Calculated properties

monoclinic rubidium tantalate / DFT (r2SCAN) / B0 76 GPa
ZrFeP [Pnma, no. 62] / DFT (PBEsol) / B0 219 GPa
ordered In2Se2.5S0.5 [C2/m, no. 12] / r2SCAN+rVV10 / B0 49 GPa
Sm2GaTe [R-3m, no. 166] / DFT (r2SCAN) / B0 60 GPa
Sr3Ag4Sn4 [Immm, no. 71] / DFT (r2SCAN) / B0 49 GPa
Ba2YInTe5 [Cmc2_1, no. 36] / r2SCAN+rVV10 / B0 33 GPa
Hf2TiN2 [P6_3mc, no. 186] / DFT (r2SCAN) / B0 208 GPa
Sc2GaS [Cmcm] / DFT (r2SCAN) / B0 94 GPa